Pb3Se2Te (C2/m) was studied in PET-MAD-S 1.6 (machine-learned potential), where its cell volume per atom equals 31 Å3/atom.

Within r2SCAN, Hf3Rh3SiGe2 (P-6) is found to have a cell volume per atom of 16 Å3/atom.